Calculated properties

Formula, System, Functional, Remark, Result
interstitial H near the interface of amorphous HfO2 on amorphous InGaZn4O7, "3.9 Å into the amorphous InGaZn4O7 from interface 2, bonded to 1 O at charge +1, bonded to 2 Zn at charge -1", TASK, one site in one model; shallow levels aren't counted, only stable charge state within the gap of amorphous InGaZn4O7 1 e
the gas-phase dissociative ionization e⁻ + InCl2(dmp) → InCl(dmp) + Cl⁺ + 2 e⁻, dmp: 3-dimethylaminopropyl, PBE0-D3(BJ)//ωB97X-D3(BJ), not checked against measurements, thermodynamic threshold (T = 0 K) 17.13 eV